Crystal & Symmetry & System & Functional & Remark & Isotropic ⁶⁹Ga hyperfine coupling a [MHz] & Axial ⁶⁹Ga hyperfine coupling b (A∥ = a + 2b) [MHz] \\
\hline
GaN & - & nearest-neighbor Cd_Ga–Liᵢ pair, charge +1, spin 1/2, about Cs symmetry, nucleus: Ga with 4 N at 1.94 to 1.95 Å, 3.49 Å from the atom with the most spin & HSE06 & the isotropic part lacks core polarization & -21.0 & 0.44 \\
GaP & - & nearest-neighbor N_P–Hᵢ pair, charge 0, spin 1/2, about C3v symmetry, nucleus: Ga with 1 H at 2.12 Å and 3 P at 2.33 Å, with the most spin & DD-PBE0 on HSE06 geometries & the isotropic part lacks core polarization & 1008 & 104 \\
β-Ga₂O₃ & - & point defect Sb_Ga, charge +1, spin 1/2, on the Ga site with 6 O at a mean 2.00 Å, about Cs symmetry, nucleus: Ga with 4 O at 1.82 to 1.89 Å, 3.51 Å from the atom with the most spin, mean of 3 alike & PBEsol on HSE06 geometries & this charge is never the stable one; the isotropic part lacks core polarization & 43.5 & 1.28 \\
InGaZnO4 & P2/m & interstitial N, Ga and Zn ordered in rows, charge 0, spin 1/2, about Cs symmetry, nucleus: Ga with 1 N at 1.91 Å and 4 O at 1.93 to 1.94 Å, 1.91 Å from the atom with the most spin & HSE06 & the isotropic part lacks core polarization & -114 & 2.37 \\